{"compound": "rutile TiO2 with 2 Y_Ti and 1 V_O per 8-f.u. cell", "system": "min-energy config. found, (001) film, -2% biaxial strain, SG Imm2, ideal rutile axes, a ≤ b", "method": "PBEsol on r2SCAN+rVV10 geometries", "remark": "not checked against measurements", "average a-axis dynamical effective charge of oxygen [e]": -2.62, "average Born effective charge of O along the b axis [e]": -2.62, "avg. O Born effective charge (BEC, cc component) [e]": -2.98}
{"compound": "amorphous HfO2", "system": "reaction Hf-O + NH3 → Hf-NH2 + H-O of one molecule with one Hf-O bond, lowest found in a search over such bonds", "method": "rev-vdW-DF2 on r2SCAN+rVV10 geometries", "remark": "barely checked against measurements; a learned potential made the glass; probably about 0.2 eV too low, to judge by coupled cluster on molecules; the search is unsure in glasses with a metal; the attacked bond doesn't fully break", "transition-state energy relative to the gas-phase molecule and pristine glass [eV]": 0.26}
{"compound": "cubic GaAs", "system": "point defect Sc(Ga), uncharged", "method": "PBEsol (partly with r2SCAN force constants) + T-matrix and Boltzmann transport", "remark": "the same calculation in r2SCAN missed its lab check; from a small supercell, whose images affect the defect strongly", "lattice heat conductivity for 1 × 10¹⁷ defects per cubic centimetre at 300 K [W/(m·K)]": 35.9, "lattice thermal conductivity κL (300 K, 1e18 defects/cm³) [W/(m·K)]": 35.3, "lattice heat conductivity for 1 × 10¹⁹ defects per cubic centimeter at 300 K [W/(m·K)]": 31.4, "phonon thermal conductivity at 300 K and a defect density of 1 × 10²⁰ cm⁻³ [W/(m·K)]": 20.6, "300 K lattice thermal conductivity at a defect density of 1E21 cm-3 [W/(m·K)]": 9.74}
{"compound": "β-Si3N4(0001) with 6.0 NH2 and 6.0 NH per nm²", "system": "band of the N-H stretch of weakly hydrogen-bonded NH bonded to two Si (3 modes per cell) at the reacting site before the step N-H* + Hf(OMe)4 → N-Hf(OMe)3* + MeOH, 1.5 nm² cell", "method": "rev-vdW-DF2", "remark": "such values missed their lab check in r2SCAN+rVV10", "intensity-weighted band centre (harmonic) [cm^-1]": 3260}
{"compound": "two-atom system of uncharged Cu and In in free space", "system": "most stable electronic state found, E = 0 for the dissociated atoms", "method": "scalar-relativistic r2SCAN", "remark": "not checked against measurements", "potential energy of interaction with the atoms 0.3 Å apart [eV]": 8852.7, "potential energy of interaction with the atoms 0.35 Å apart [eV]": 5942.5, "potential energy of interaction with the atoms 0.4 Å apart [eV]": 4143.2, "potential energy of interaction with the atoms 0.45 Å apart [eV]": 2988.4, "potential energy of interaction with the atoms 0.5 Å apart [eV]": 2137.7, "potential energy of interaction with the atoms 0.6 Å apart [eV]": 1130.2}
{"compound": "two-atom system of uncharged Al and Fe in free space", "system": "most stable electronic state found, E = 0 for the dissociated atoms", "method": "scalar-relativistic Hartree-Fock", "remark": "not checked against measurements", "potential energy of interaction with the atoms 1 Å apart [eV]": 62.13, "potential energy of interaction with the atoms 1.1 Å apart [eV]": 40.60, "potential energy of interaction with the atoms 1.2 Å apart [eV]": 26.93, "potential energy of interaction with the atoms 1.3 Å apart [eV]": 18.54, "potential energy of interaction with the atoms 1.4 Å apart [eV]": 13.19, "potential energy of interaction with the atoms 1.5 Å apart [eV]": 9.625}
{"compound": "N on O's site in amorphous InGaZnO4 of low density (4.75 g/cm³)", "system": "at an O site originally bonded to Ga at 1.86 Å, Ga at 1.89 Å, In at 2.23 Å", "method": "HSE06", "remark": "a learned potential made the glass; not checked against measurements, and a related check on crystals missed; the RPA puts such levels lower in energy; one site in one model; includes a lasting rearrangement of the glass", "(−/+) transition level below the conduction band [eV]": 0.96}
{"compound": "the gas-phase oxidative addition Ru(PhEt) + H2O → RuH(PhEt)(OH)", "system": "PhEt: ethylbenzene", "method": "ωB97X-D3(BJ)", "O–H bond length (reacting bond, second reactant) [Å]": 0.96, "Mayer bond order of the reacting O-H bond in the second reactant": 1.00, "O Hirshfeld charge (reactant 2) [e]": -0.33}
{"compound": "H elimination from adsorbed cyclo[CCHCHCHCHCH] to adsorbed cyclo[CCCHCHCHCH] plus adsorbed H on the Al-terminated Al3Ti(110) surface", "method": "rev-vdW-DF2", "C-H bond length in the transition state (breaking bond) [Å]": 1.63, "magnitude of the imaginary frequency at the transition state in the rigid-slab approximation [cm^-1]": 777, "transition-state net Bader charge of the adsorbate [e]": -1.96, "ΔZPE‡ (forward) [eV]": -0.21}
{"compound": "aqueous reaction Si(NH2)2(OH)-NHSiH3 + OH⁻ (Si–N scission, SiN_x cluster model)", "system": "1 further explicit water, etchant at 1 mol/L, associative path", "method": "LC-ωPBE-D3(BJ)/SMD//B3LYP-D4", "remark": "this method missed its lab check; the change with temperature is unreliable; with so few waters the separated reactants lie too high, so the etchant seems too reactive; ωB97M-V's Si-N barriers are far below those from measured etch rates", "base-10 logarithm of the per-bond Eyring rate in s⁻¹ at 80 °C and an etchant concentration of 1 mol L⁻¹": 4.5}
{"compound": "amorphous ternary oxide containing gallium and zinc in a mole ratio of 1 to 1", "system": "O atom (bonded to 1 Ga and 3 Zn; 2.96 Å from the defect) at interstitial H (charge -1; as a hydroxyl; nearest metals Ga at 2.2 Å, Ga at 2.4 Å, Zn at 2.4 Å, Zn at 2.6 Å and Zn at 2.7 Å)", "method": "HSE06 on r2SCAN geometries", "remark": "such values missed their lab check; a learned potential made the glass; metals trap two of the electrons, and in HSE06 such forms are almost never as stable as charge +1; includes a lasting rearrangement of the glass", "¹⁷O quadrupolar coupling constant C_Q [MHz]": 3.56}
{"compound": "charge-compensated Ta-doped polar orthorhombic ZrO2 (Pca2_1) with Ta on 12.5% and vacancies on 3.12% of the cation sites", "system": "fully relaxed Zr27Ta4O64 supercell, one special quasi-random structure", "method": "HSE06", "remark": "not checked against measurements", "theoretical VBM–CBM gap (counting any defect levels) [eV]": 5.0}
{"compound": "reaction Ru(EtCp)(dmpd)* → Ru(EtCp)* + dmpd* on Ru(10-15)", "system": "dmpd: 2,4-dimethylpentadienyl", "method": "optB88-vdW//rev-vdW-DF2", "remark": "this method puts whole depositions too far uphill", "reaction energy with each species adsorbed separately [eV]": -2.30}
{"compound": "amorphous In-Ga oxide (In:Ga = 1:1)", "system": "H atom (neighbours Ga at 1.58 Å (which has 3 O), In at 2.29 Å (5 O); nearest O at 2.75 and 2.84 Å) at an O vacancy holding one H (charge 0; as H on metal; the missing O was bonded to 2 In and 1 Ga; nearest metals Ga at 1.8 Å, In at 2.3 Å, In at 2.6 Å, In at 3.7 Å and In at 3.7 Å)", "method": "HSE06 on r2SCAN geometries", "remark": "a learned potential made the glass; it may ionize in a larger cell; this form is never the stable one in HSE06", "Ns↑ − Ns↓ in the atom's PAW sphere [electrons]": 0.003}
{"compound": "gas-phase reaction SiBr3I → SiBr2I + Br", "method": "a collision-limit estimate on PBE0-D3(BJ) with Lindemann falloff", "remark": "not checked against measurements", "common logarithm of an upper bound to k in s⁻¹ at 300 °C, N2 bath gas at 100 Pa": -15.4}
{"compound": "bixbyite In2O3", "space_group": "Ia-3, #206", "system": "point defect Cu(In), energetically preferred configuration in each charge state", "method": "HSE06", "remark": "the supercell may bias an open shell's anisotropy; not checked against measurements", "biaxial strain coefficient of the defect formation energy ((001) plane, tensile positive), lowest value over all orientations, charge state -1, Fermi energy at the valence-band edge [meV/%]": 14, "(dE_f/dε_∥)_max over orientations, (001) biaxial strain, tension positive, q = -1, EF = E_VBM [meV/%]": 42, "dE_f/dε for uniaxial stress ∥ [110] (ε > 0 in tension, q = -1, EF = E_VBM, min. over orientations) [meV/%]": -26, "max ∂E_form/∂ε for [110] uniaxial stress, tension positive, maximum taken over orientations, charge state q = -1, εF = VBM [meV/%]": 55}
{"compound": "non-crystalline Al2O3 with 7.2 surface OH groups per square nanometer", "system": "Mo(CO)6 adsorbed on a full inhibitor layer of (dimethylamino)trimethylsilane (bound by SiMe3(NMe2) + H* → SiC3H9* + C2H7N; 2.7 per nm²), surface cell area 1.11 nm², p = 10 Pa", "method": "transition-state theory on r2SCAN+rVV10", "remark": "not checked against measurements; one patch of a glass that a learned potential made; the slab has a lower form; with estimated vibrations", "log10 of the equilibrium fractional coverage of the molecular (non-dissociated) precursor state at 250 °C, ignoring its reactions": -7.3}
{"compound": "amorphous Ta2O5 with 4.7 OH per nm²", "system": "reaction O-H* + MoO2Cl2 → O-MoOCl2(OH)* at a full inhibitor layer of acetic acid (bound by AcOH + OH* → C2H3O2* + H2O; 3.9 per nm²), less one molecule per cell,, 1.27 nm² cell, gas at 10 Pa", "method": "transition-state theory on optB88-vdW//r2SCAN+rVV10", "remark": "not checked against measurements; from a constrained structure, not a true saddle; one patch of a glass that a learned potential made; the slab has a lower form; with estimated vibrations", "log10 of the forward rate constant from the adsorbed state (s⁻¹) at 400 °C": 1.5}
{"compound": "HCl(ads) → Cl(ads) + H(ads) over Ir(111) at 5.8 nm⁻² CO precoverage", "system": "supercell area of 1.03 nm²", "method": "rev-vdW-DF2", "remark": "this method missed its lab check on clean surfaces' barriers", "activation barrier relative to the adsorbed reactant [eV]": 0.05, "Ea,rev (from separately adsorbed products) [eV]": 0.98}
{"compound": "SiBr3CH3 bound to the Si-terminated (210) face of TiSi (unit cell with b < c < a)", "method": "r2SCAN+rVV10//rev-vdW-DF2", "remark": "the same calculation in rev-vdW-DF2 missed its lab check on binding energies", "harmonic ΔG_ads at 200 °C, 10 Pa [eV]": 0.51, "harmonic ΔG_ads at 300 °C, 10 Pa [eV]": 0.76, "harmonic ΔG_ads at 400 °C, 10 Pa [eV]": 1.01}
{"compound": "(111) surface of fcc aluminum covered by an ordered oxygen overlayer of one atom per primitive surface cell", "system": "minimal surface repeat unit", "method": "PBEsol + Boltzmann transport", "remark": "the same calculation in r2SCAN missed its lab check; the layer's order was imposed; the layer has no moiré or disorder to scatter from", "1 - p (0 for a specular surface)": 0.748, "(ρ − ρ_bulk)·d per surface of a thick film [μΩ cm nm]": 6.68}
{"compound": "wurtzite Al0.67Sc0.33N with Si on 8.33% of the cation sites and C on 8.33% of the anion sites", "system": "stress-free, one quasi-random Al28Sc16Si4C4N44 cell, single domain", "method": "LDA", "remark": "not checked against measurements", "e33 [C/m2]": 3.11, "e31 [C/m2]": -0.86, "e15 [C/m2]": -0.23, "e31,f [C/m2]": -3.06}
{"compound": "amorphous Si44N62H26 (a model of SiN:H at 20 at.% H concentration)", "system": "one He atom", "method": "transition-state theory on PBE0-D3(BJ) on r2SCAN+rVV10 geometries", "remark": "not checked against measurements; the glass is a bond-switching model; uncertain by an order of magnitude or more; a real film may be far more permeable", "decadic logarithm of the gas permeability coefficient in mol/(m s Pa), low-concentration limit, 25 °C, median of 5 model cells": -25.0, "decadic logarithm of the gas permeability coefficient in mol/(m s Pa), low-concentration limit, 200 °C, median of 5 model cells": -20.7, "decadic logarithm of the gas permeability coefficient in mol/(m s Pa), low-concentration limit, 400 °C, median of 5 model cells": -18.5}
{"compound": "P at the Mo(110)/β-Si3N4(0001) coincidence interface", "system": "solute occupying the most open Mo site, one per 1.05 nm², surface cells matched 15:2, rotated by 19.5°, Si3N4 strained 3.6% and 1.5%", "method": "r2SCAN", "remark": "not checked against measurements; an idealized interface, with no sites tried inside the Si3N4", "E_seg relative to a substitutional site in bulk Mo (negative if bound) [eV]": -1.64}
{"compound": "(101) surface of α-cristobalite SiO2 with a single-silanol density of 4.9 nm⁻²", "system": "etch step (*O)3Si(SH) + H2O(g) → (*O)3Si(OH) + H2S(g) (H2O replacing SH), cell area 1.63 nm²", "method": "RPBE//r2SCAN+rVV10", "remark": "not checked against measurements", "reactant adsorption energy (negative if bound) [eV]": -0.41, "energy of the separated products relative to the separated reactants [eV]": -0.52, "relative energy of the adsorbed product state (separated reactants = 0) [eV]": -0.61, "E_des of the gaseous product [eV]": 0.09}
{"compound": "the first intermediate in the aqueous cleavage of the Si-O bond of SiF3-OSi(OH)F2 (a cluster model of SiO2) by F⁻", "system": "3 further explicit waters, etchant at 1 mol/L, associative path; at this point: adduct", "method": "B3LYP-D4/C-PCM", "Si–O(leaving group) distance [Å]": 1.670}
{"compound": "clean (110) surface of tungsten", "system": "N atom (bonded to 3 Si, and to W of the surface) of intact adsorbed trisilylamine, adsorbed at a surface density of 0.88 × 10¹⁴ per cm²", "method": "PBEsol ΔSCF on r2SCAN+rVV10 geometries", "remark": "its lab check passed, but had no case like this; partly dissociated, with a bond stretched by over 18%; at best metastable, as a reacted form is lower", "N 1s binding energy (referenced to the Fermi level, calibrated to one measured line) [eV]": 397.61}
{"compound": "reaction SiH3N(CH3)2(g) + SiHCl3(g) → SiH3SiCl3(g) + HN(CH3)2(g)", "method": "ωB97M-V//ωB97X-D3(BJ)", "remark": "not checked against measurements; DFT didn't confirm the whole path", "298 K enthalpy of the transition structure for elementary step 1 of 2 on the singlet PES relative to infinitely separated reactants [kJ mol⁻¹]": 110.5}
{"compound": "w-AlN", "system": "nearest-neighbor C(N)–Va(Al) pair, charge -1, spin 1/2, about Cs symmetry, nucleus: Al with 4 N at 1.87 to 1.89 Å, 1.87 Å from the atom with the most spin, mean of 2 alike", "method": "HSE06", "remark": "this charge is never the stable one", "²⁷Al quadrupolar coupling constant [MHz]": -3.57, "EFG asymmetry parameter η": 0.76, "Voronoi spin population of the atom [electrons]": 0.000, "Ns↑ − Ns↓ in the atom's PAW sphere [electrons]": -0.003, "p-orbital spin population in the atom's PAW sphere [electrons]": -0.005, "d-projected spin magnetization within the atom's PAW sphere [electrons]": 0.004}
{"compound": "Ru/m-ZrO2(-111) (single adatom, clean surface)", "system": "no reaction with the surface", "method": "PBEsol", "remark": "the same calculation in r2SCAN+rVV10 missed its lab check; rests on an intact structure that is metastable against reacting with the surface", "E_bind vs. free atom (> 0 if bound) [eV]": 3.61}
{"compound": "short-circuited CoSi2(001)/Hf0.5Zr0.5O2(001)/CoSi2(001) capacitor with a ferroelectric Pca2_1 film and Si-terminated electrodes", "system": "film: 8 cation layers of ordered alloy, electrodes: fluorite-type CoSi2 strained to film, model: abrupt and single-domain, polarization reference: cubic fluorite", "method": "TASK on r2SCAN+rVV10 geometries", "remark": "the same calculation in HSE06 missed its lab check; the electrode is strained by up to 5.1%", "n-type Schottky barrier with polarisation pointing away from the interface [eV]": 1.90, "electron SBH at the interface on the head side of the polarization vector [eV]": 1.84, "hole Schottky barrier height with polarization pointing away from the interface [eV]": 3.41, "Schottky barrier for holes ΦBp (P toward the contact) [eV]": 3.47}
{"compound": "O vacancy that has trapped two H in amorphous In–Ga–Zn oxide of composition In:Ga:Zn = 1:2:1", "method": "HSE06", "remark": "a learned potential made the glass; not checked against measurements", "standard deviation across sites of the minimum single-step activation energy for 2 M–H → M–H + OH (M = metal, q = 0) [eV]": 0.25, "lowest single-hop barrier, standard deviation over sites (q = 0, H moves among the metals) [eV]": 0.43}